DFT (r2SCAN) run on Pt3AuZn2 (110) (P4/mmm, tetragonal), film 6.0 angstroms in thickness finished: mean nearest-neighbor separation = 2.635 Å, vertical distance between the film's topmost and bottommost nuclei = 4.229 Å, closest atom–atom distance = 2.545 Å
DFT-PBEsol run on CaHfV2O8 (100) (I-4m2, tetragonal), film 10.5 angstroms in thickness finished: ionization potential = 7.40 eV
SCAN+rVV10 run on YbAuSb (10-10) (P63mc, hexagonal), film 16.1 angstroms in thickness finished: vacuum work function = 4.28 eV
DFT (r2SCAN) run on AgInSe2 (R-3m, rhombohedral), As substitutional on In (As_In), 1 in every 7 substituted finished: substitutional energy = 1.33 eV
DFT-PBEsol run on Ba3SrCa4Bi4S2 (Amm2, orthorhombic) finished: mean atomic volume = 34.8 Å³/atom
hybrid DFT (HSE06) run on YSc5AlN7 (Cm, monoclinic), P substitutional on N (P_N) (site 2 of 7), 1 in every 14 substituted finished: theoretical largest energy gap near the Fermi level = 1.097 eV, theoretical electronic gap between occupied and empty levels = 1.097 eV
HSE03 run on ordered Hf0.5Ti0.5B2 (100) (I-4m2, tetragonal), film 9.5 angstroms in thickness finished: vacuum work function = 4.62 eV
DFT-PBEsol run on LaZnPO (101) (P4/nmm, tetragonal), film 10.9 angstroms in thickness finished: specific surface energy = 0.89 J/m^2